{"formula": "RhCuAl2", "sg": "P4/mmm", "case": "(110) surface, 6.3 Å film", "xc": "PBEsol", "work function [eV]": 4.74}